Simulation summary

tetragonal ordered Sc0.75Ga0.25N [P4/mmm] (in the unit cell of Sc3InN4) was studied in PET-OMat-S (machine-learned potential), where its modulus of rigidity (Hill average) equals 112.5 GPa, its Hill-averaged Young's modulus equals 269.7 GPa, its elastic tensor component C11 equals 338.7 GPa, its elastic tensor component C12 equals 16.83 GPa, its elastic tensor component C13 equals 102.9 GPa and its elastic tensor component C33 equals 220.8 GPa.
MgGeN2 [P3m1] was studied in PET-OMat-S+D3(BJ) (machine-learned potential), where its modulus of rigidity (Hill average) equals 73.14 GPa, its Hill-averaged Young's modulus equals 185.4 GPa, its elastic tensor component C11 equals 240.4 GPa, its elastic tensor component C12 equals 93.13 GPa, its elastic tensor component C13 equals 58.61 GPa and its elastic tensor component C33 equals 295.1 GPa.